Calculated properties

Q: What does r²SCAN give for In3BSb4 in Amm2?
A: The average volume per atom is 30.6 A^3/atom.